DFT results

DFT (LDA) gives a sheet of GaTe (space group R3m) (1 layer) an ionization potential of 5.57 eV. Experiment gives GaTe (C2/m) an ionisation energy of 4.95 eV.
DFT-PBEsol predicts that the In₂Al₂S₅O (100) surface (space group C2) (18.1 Å thick film) has an ionization potential of 5.70 eV.